Simulation summary

[r²SCAN ΔSCF] wurtzite beryllium monoxide, oxygen-site vacancy (VO), charge -2, atom: Be with 3 O at 1.72 to 2.24 Å and 3 Be at 2.03 to 2.23 Å, 1.2 Å from the defect (remark: such values missed their lab check, which had only other elements; functionals differ on Be's initial-state shifts): initial-state part of the Be 1s shift (relative to the perfect crystal) = -1.57 eV, final-state (screening) part of the Be 1s shift (relative to the perfect crystal) = -1.41 eV